Calculated properties

* rhombohedral Pb₄S₃Se (R-3m), under uniaxial strain of -1.6% in the [0001] direction: DFT (PBEsol) energy relative to the unstrained cell 1.109 meV/atom, uniaxial stress, positive in tension -0.783 GPa
* orthorhombic Sn₂GeSiO₈ (Cmmm), -0.5% equibiaxial strain in (010): DFT (PBEsol) lattice constant a 6.330 Å, lattice constant b 6.499 Å, lattice constant c 5.991 Å, density 6.281 g/cm³, mean distance to the nearest neighbour 1.857 Å, shortest distance from O to its first shell of neighbours 1.777 Å